hexagonal AlGaTa4C2 in P-6m2; DFT-r2SCAN; bulk resistivity at room temperature 16.0 μΩ cm
tetragonal Ru2Sc3Si in P4/mmm, at the lattice parameters of Sc3Ru2Ga; DFT-r2SCAN; bulk resistivity at room temperature 9.7 μΩ cm
hexagonal Zn3Pt2La in P6/mmm; DFT-PBEsol; bulk resistivity at room temperature 12.2 μΩ cm
tetragonal CdPd5P in P4/mmm; DFT-r2SCAN; bulk resistivity at room temperature 10.3 μΩ cm